Calculated properties

DFT-HSE06 predicts that BaMn2As2 (I4/mmm) has a computed minimum direct band gap of 1.33 eV.

DFT-HSE06 gives Li2PdH6 (Fm-3m) a computed minimum direct band gap of 4.82 eV.

DFT-HSE06 predicts that La3SbO3 (Pnma) has a computed minimum direct band gap of 1.24 eV.

DFT-HSE06 predicts that CsRb4Li4Mg6H7F14 (Cmmm) has a computed minimum direct band gap of 6.41 eV and a computed energy gap including spin-orbit interaction of 6.32 eV.

r²SCAN+U gives LiW3O5N (Cmc21) a computed minimum direct band gap of 1.10 eV.

DFT-HSE06 predicts that CsAg2TaTe4 (Ama2) has a computed minimum direct band gap of 2.02 eV and a computed energy gap including spin-orbit interaction of 1.89 eV.

DFT-HSE06 gives NaInSnP2 (R3m) a computed minimum direct band gap of 0.96 eV.

DFT-HSE06 predicts that Mo(PO4)N (P4/n) has a computed minimum direct band gap of 3.56 eV.